At the DFT (r2SCAN) level, the (110) surface of ScAgCuIn (space group F-43m) (6.9 Å film) shows a work function of 4.22 eV.
At the DFT (LDA) level, a sheet of KSnFI2 (space group P21/m) (1 layer) shows an electron affinity of 3.03 eV.
At the DFT (r2SCAN) level, tetragonal Ti4CoCu3(100) (space group No. 107) (10.7 Å thick) shows a mean distance to the nearest neighbour of 2.458 Å, a distance between the film's outermost nuclei of 8.626 Å and a shortest distance between two atoms of 2.225 Å.
At the DFT-PBEsol level, tetragonal MgHf2Zr (space group No. 99) shows a density of states within about 0.4 eV of the Fermi level of 0.880 states/eV per atom.